Computed values

| compound | symmetry | method | mean distance from Hg to its 12 nearest neighbours [Å] |
|---|---|---|---|
| Pd4AgHg2 | Immm, No. 71 | r²SCAN | 2.875 |
| ZrPt4Hg3Au | Fmm2, No. 42 | r²SCAN | 2.961 |
| Zr8Au4Zn3Hg | Immm | GGA-PBEsol | 3.008 |